| crystal | symmetry | case | method | density of electronic states g(E) within roughly 0.2 eV on either side of the Fermi level [states/eV per atom] |
|---|---|---|---|---|
| (001)-oriented SrCa2Ir surface | No. 63 | 9.2 Å film | HSE06 hybrid DFT | 0.385 |
| Y3Cu2Zn4 | - | slab model of the (001) surface, about 8 Å thick (on the ordered crystal's own axes), with Lu for the outermost Y | vdW-DF-cx | 0.894 |
| Nb4NiInC2 | P-6m2 | (11-20) surface, 6.2 Å film | BLYP | 0.666 |
| Ni2AgCu5 | Pmm2 | - | r2SCAN+rVV10 | 0.493 |